Computed values

At the level of a mean-field microkinetic model on RPBE//rev-vdW-DF2 (worse than guessing on published processes), TiSi2 by thermal atomic layer deposition, TiBr4, SiHCl3, H2 (ABC sequence), on Si-terminated C49-TiSi2(021) (axes a < c < b) (doses: 10 Pa for 2 s then 100 Pa for 10 s then 100 Pa for 10 s, with 5 s purges) (remark: this model missed its lab check; some by-products' volatility is assumed; saturation is unsure, as dense layers rebuild the surface; no growth of TiSi2; that may be false, as this functional puts deposition too far uphill) shows a net Si growth per cycle (400 °C) of 0.00 atoms/nm² and a net Ti growth per cycle (400 °C) of 0.00 atoms/nm².